compound	case	theory	remark	result
amorphous HfO2 with 6.7 OH per nm²	reaction Mo(CO)6 → Mo(CO)5* + CO, 1.19 nm² cell	r²SCAN+rVV10	one patch of a glass that a learned potential made	transition-state Bader charge of the reacting O atom -1.28 e; transition-state Bader charge of the reacting Mo atom 1.45 e; transition-state Bader charge of the reacting C atom 1.05 e
α-cristobalite SiO2(101) with 4.9 ≡Si-OH per nm² (one OH per surface Si bearing it)	etch step (*O)2SiF2 + H(g) → (*O)SiHF2 + *O• (H• breaking the Si-O back bond, from the Si side; once the site has reacted with 1 HF), 1.63 nm² surface cell	r²SCAN+rVV10	-	transition-state Bader charge of the reacting O atom -1.21 e; transition-state Bader charge of the reacting Si atom 3.29 e; transition-state Bader charge of the reacting H atom -0.61 e
amorphous Al2O3 with 7.2 OH/nm²	reaction C8H17S* + H* → OctSH at a full inhibitor layer of 1-octanethiol (bound by OctSH + OH* → C8H17S* + H2O; 4.5 per nm²), 1.11 nm² supercell	r²SCAN+rVV10	one patch of a glass that a learned potential made; the saddle may be that of another motion; the slab has a lower form	transition-state Bader charge of the reacting O atom -1.68 e; transition-state Bader charge of the reacting Al atom 2.53 e; transition-state Bader charge of the reacting H atom 0.04 e; transition-state Bader charge of the reacting S atom -0.21 e